According to hybrid DFT (HSE06), Bi replacing Y (BiY) in cubic Y<sub>2</sub>O<sub>3</sub> (charge -3, spin 1/2, on the Y site with 6 O at a mean 2.28 Å, about C1 symmetry) (remark: this charge is never the stable one) has a net spin on all the Bi atoms of 0.49 electrons, a net spin on all the O atoms of 0.38 electrons and a net spin on all the Y atoms of 0.13 electrons.